crystal  system  theory  remark  dTS(Cu-O), breaking bond [Å]  net QTAIM charge on the adsorbate in the transition state [e]  zero-point vibrational energy correction to the forward reaction barrier [eV]
reaction Cu(hfac)* → Cu* + hfac* on Al/Cu-terminated θ-CuAl2(101)  hfac: hexafluoroacetylacetonate  rev-vdW-DF2  the saddle has no imaginary mode on a rigid slab; the surface itself rearranges; the barrier may be far too high, as the path may not begin at the reactant's lowest pose  2.44  -2.02  0.01